Simulation summary

When Y4PdSn3 (Pmm2) is calculated with r²SCAN, the avg. Bader vol. (Y) is 17.8 Å^3, the avg. Bader vol. (Pd) is 32.5 Å^3 and the avg. Bader vol. (Sn) is 36.1 Å^3.
When Ti4SiPN2 (P-6m2) is calculated with r²SCAN, the stiffness matrix element C11 is 296 GPa, the stiffness matrix element C12 is 115 GPa, the stiffness matrix element C13 is 141 GPa, the stiffness matrix element C33 is 379 GPa and the stiffness matrix element C44 is 170 GPa.
We ran r²SCAN on Dy6IO12 (R-3) and found that its shortest I–O bond length is 2.02 Å and its shortest Dy–O bond length is 2.20 Å.
We ran r²SCAN on Cu5Zn4Al (P4/mmm) and found that its reflectivity (450 nm) is 56 %, its reflectivity (550 nm) is 49 %, its reflectivity (633 nm) is 69 % and its reflectivity (650 nm) is 78 %.